Computed values

When the tetragonal Al₂AgTi(100) surface (I-4m2) (t_film = 9.7 Å) is calculated with DFT (r2SCAN), the N(E) within ~0.2 eV of EF is 0.893 states/eV per atom.
We ran hybrid DFT (HSE06) on the orthorhombic perovskite NbSrO₃(001) surface (t_film = 8.5 Å) and found that its N(E) within ~0.2 eV of EF is 0.283 states/eV per atom.
We ran SCAN+rVV10 on the trigonal WCrCN(11-20) surface (P3m1) (t_film = 5.6 Å) and found that its N(E) within ~0.2 eV of EF is 0.509 states/eV per atom.
We ran DFT (r2SCAN) on the (11-20) surface of Fe2PtNi (R-3m) (7.8 Å film) and found that its N(E) within ~0.2 eV of EF is 0.822 states/eV per atom, its spin polarisation near the Fermi level is -55.15 % and its largest single-site spin moment (m_max) is 3.284 μ_B.
When the (110) surface of Ag4SnSb (P4/mmm) (5.2 Å film) is calculated with DFT (r2SCAN) (remark: doubtful: the average over energy may be far from the value at the Fermi level itself, and can even change the other way), the N(E) within ~0.2 eV of EF is 0.422 states/eV per atom.
When a film with its surfaces parallel to the (001) planes of GaIn₅Mg₄ (roughly 14 angstroms thick, using the ordered phase's crystallographic axes) is calculated with DFT (PBEsol) (remark: doubtful), the N(E) within ~0.2 eV of EF is 0.391 states/eV per atom.
When the tetragonal YCa₃(110) surface (P4/nmm) (t_film = 8.0 Å) is calculated with WC, the N(E) within ~0.2 eV of EF is 1.355 states/eV per atom.
We ran DFT (r2SCAN) on the rhombohedral Sn₇In₆(10-11) surface (R-3m) (t_film = 10.9 Å) and found that its N(E) within ~0.2 eV of EF is 0.489 states/eV per atom.
When the tetragonal Ni₃Pt₂(110) surface (I4/mmm) (t_film = 7.6 Å) is calculated with DFT (PBEsol), the N(E) within ~0.2 eV of EF is 1.686 states/eV per atom, the spin polarisation near the Fermi level is -54.88 % and the largest single-site spin moment (m_max) is 0.751 μ_B.
When the cubic ZnCuAuHf(110) surface (F-43m) (t_film = 4.5 Å) is calculated with MVS, the N(E) within ~0.2 eV of EF is 0.551 states/eV per atom.
We ran DFT (PBEsol) on tetragonal Zn₃Pt (I4/mmm) and found that its N(E) within ~0.2 eV of EF is 0.229 states/eV per atom and its average band velocity magnitude at EF is 9.766 10⁵ m/s.
We ran vdW-DF2 on Rh2Co4Pt (R3m) and found that its N(E) within ~0.2 eV of EF is 1.368 states/eV per atom, its spin polarisation near the Fermi level is -23.20 % and its largest single-site spin moment (m_max) is 1.680 μ_B.
When the monoclinic Rh₃Ir₇(010) surface (C2/m) (t_film = 7.6 Å) is calculated with hybrid DFT (HSE06), the N(E) within ~0.2 eV of EF is 1.277 states/eV per atom.
We ran HSE12s on the (100) surface of Zr2InAl (I-4m2) (4.1 Å film) and found that its N(E) within ~0.2 eV of EF is 0.511 states/eV per atom.
When the (110) surface of Ti2NbIn (Fm-3m) (11.6 Å film) is calculated with r2SCAN+rVV10, the N(E) within ~0.2 eV of EF is 1.054 states/eV per atom.
We ran v2-sregTM on the tetragonal Cu₂Au(001) surface (I4₁/amd) (t_film = 11.5 Å) and found that its N(E) within ~0.2 eV of EF is 0.269 states/eV per atom.